Computed values

[VASP (RPBE)] Ir-terminated Ir/Re bilayer supported on Ru(0001) under 100 Pa at 100 °C: lowest energy of exchange with the subsurface layer = 0.91 eV, ΔE‡(OH + H) = 0.60 eV, base-10 logarithm of the cleaning time in seconds = 5.01